Computed values

[VASP (LDA)] 32 nm of silicon doped with phosphorus to 1×10²¹ cm⁻³ over a background boron concentration of 1×10¹⁸ cm⁻³ following a 0.007 s anneal at 1250 °C: amount of drive-in = 16.1 nm, sheet resistance R_s = 123 Ω/sq, dopant profile abruptness at the junction = 1.70 nm/decade, active dopant concentration at the surface = 44.4 10¹⁹ cm⁻³
[VASP (LDA)] post-anneal Si (30 nm layer with [As] = 1×10²¹ cm⁻³, substrate [B] = 1×10¹⁸ cm⁻³, T = 1250 °C, t = 0.012 s, interstitial concentration multiplier 0.4): amount of drive-in = 4.46 nm, sheet resistance R_s = 200 Ω/sq, dopant profile abruptness at the junction = 0.554 nm/decade, active dopant concentration at the surface = 19.9 10¹⁹ cm⁻³
[VASP (LDA)] sample of Si with an initial P concentration of 4×10²⁰ cm⁻³ in the top 20 nm and a background In concentration of 1×10¹⁸ cm⁻³, held at 1200 °C for 0.06 seconds: amount of drive-in = 22.1 nm, sheet resistance R_s = 191 Ω/sq, dopant profile abruptness at the junction = 2.54 nm/decade, active dopant concentration at the surface = 33.0 10¹⁹ cm⁻³